First-principles data

With ωB97M-V/SMD//B3LYP-D4, we obtain for the third transition state in the aqueous cleavage of the Si-N bond of Si(NH2)2F-NH2 (a cluster model of silicon nitride) by F⁻ (3 further explicit waters, etchant at 1 mol/L, associative path; at this point: Si-F forms) a Si-N WBO (bond to leaving group) of 0.40, an intrinsic atomic orbital partial charge on the central silicon atom of 1.80 e, a leaving N atom charge (IAO) of -0.76 e and a Wiberg bond index (WBI) for the incipient Si–F bond of 0.19.